DFT results

| compound | symmetry | system | theory | remark | result |
|---|---|---|---|---|---|
| (110) face of germanium capped with hydrogen atoms | - | reaction GeH2(g) + H* → GeH3* (insertion in a surface bond) at a surface Ge atom, 1.36 nm² cell | ωB97M-V//r²SCAN+rVV10 | not checked against measurements | E_ads before reaction (negative = bound) -0.69 eV; reaction energy ΔE, separated reactants → product -2.10 eV |
| HfZrO4 | Pc | La on Hf's site, polar orthorhombic phase, Hf and Zr in alternate (001) planes, charge +2, spin 3/2, about C1 symmetry, nucleus: Zr with 7 O at 2.03 to 2.28 Å, 7.65 Å from the atom with the most spin | r²SCAN on HSE06 geometries | a lower, rearranged state exists; the defect's images may have set the spin's place; the isotropic part lacks core polarization; in a test radical the isotropic part was over 25% off the all-electron value | ⁹¹Zr anisotropic hyperfine coupling constant b (A∥ = a + 2b) -1.91 MHz |